monoclinic HfO2 in P21/c, #14, complex formed by Hf-site Zr and Hf-site Ti, charge +1, spin 1/2, about C1 symmetry, nucleus: Hf with 7 O at 2.03 to 2.27 Å, 2.27 Å from the atom with the most spin | r2SCAN on HSE06 geometries (remark: hardly checked against measurements for such a metal; the isotropic part lacks core polarization) | isotropic component of the ¹⁷⁷Hf hyperfine tensor: -12.5 MHz | ¹⁷⁷Hf anisotropic hyperfine parameter b (A∥ = a + 2b): -0.55 MHz
zircon-type HfSiO4, complex formed by Hf-site Y and Si-site P, charge -1, spin 1/2, about C1 symmetry, nucleus: Hf with 8 O at 2.08 to 2.28 Å, 3.45 Å from the atom with the most spin | r2SCAN on HSE06 geometries (remark: this charge is never the stable one; the isotropic part lacks core polarization) | isotropic component of the ¹⁷⁷Hf hyperfine tensor: -8.35 MHz | ¹⁷⁷Hf anisotropic hyperfine parameter b (A∥ = a + 2b): 0.28 MHz
HfZrO4 in Pc, Ta on Hf's site, polar orthorhombic phase, Hf and Zr in alternate (001) planes, charge -1, spin 1, about C1 symmetry, nucleus: Hf with 7 O at 2.05 to 2.27 Å, 3.53 Å from the atom with the most spin | PBEsol on HSE06 geometries (remark: hardly checked against measurements for such a metal; the isotropic part lacks core polarization) | isotropic component of the ¹⁷⁷Hf hyperfine tensor: 5.63 MHz | ¹⁷⁷Hf anisotropic hyperfine parameter b (A∥ = a + 2b): 0.27 MHz